First-principles data

| Formula | Case | Functional | Remark | +2/+1 CTL relative to the Al₀.₂₅Ga₀.₇₅N VBM [eV] |
|---|---|---|---|---|
| N vacancy near the interface of Si₃N₄ on the polar faces of Al₀.₂₅Ga₀.₇₅N | Al₀.₂₅Ga₀.₇₅N(0001̄)/a-Si₃N₄, N face, interface 2, 2.3 Å into a-Si₃N₄, site coordinated by 3 Si | TASK | one site in one model; a metastable level in HSE06; the defect moves or rebonds away from this site; a nearby site is lower; a lower state of another sort isn't counted; not converged with the cell's size; the same calculation in HSE06 missed its lab check | 1.55 |
| an O vacancy near the interface of Al2O3 on Al0.25Ga0.75N(0001) | 0.8 Å into the amorphous Al2O3 from interface 1, the Ga face, (0001), of Al0.25Ga0.75N against Al2O3 | HISS | one site in one model; a metastable level in HSE06; a nearby site is lower; a lower state of another sort isn't counted; a lower structure may be missing; the same calculation in HSE06 missed its lab check | 2.91 |